Simulation summary

beta-trisilicon tetranitride, C_Si–V_N complex, charge -2, spin 1/2, on the N site with 3 Si at a mean 1.74 Å, about C1 symmetry, nucleus: N with 1 C at 1.47 Å and 2 Si at 1.74 to 1.76 Å, 1.47 Å from the atom with the most spin | HSE | smallest-magnitude principal value of the ¹⁴N hyperfine tensor: 2.50 MHz | nitrogen-14 hyperfine interaction tensor eigenvalue with the middle absolute value: -5.80 MHz | ¹⁴N hyperfine A-tensor eigenvalue with the largest absolute value: -6.54 MHz | core contribution to A_iso(¹⁴N): -2.04 MHz
wurtzite aluminium nitride, V_Al, charge 0, spin 3/2, about C3v symmetry, nucleus: N with 4 Al at 1.88 to 1.90 Å, 2.94 Å from the atom with the most spin, mean of 6 alike | HSE | smallest-magnitude principal value of the ¹⁴N hyperfine tensor: 0.24 MHz | nitrogen-14 hyperfine interaction tensor eigenvalue with the middle absolute value: 0.25 MHz | ¹⁴N hyperfine A-tensor eigenvalue with the largest absolute value: 2.08 MHz | core contribution to A_iso(¹⁴N): -0.55 MHz